According to MACE-MPA-0+D3(BJ) (machine-learned potential), Cs₂KMoBrCl₅ in I4mm has a ΔH_f of -1.76 eV/atom.

According to HSEsol, Ag2HgSiS3Te in Cm has a calculated energy gap of 1.04 eV.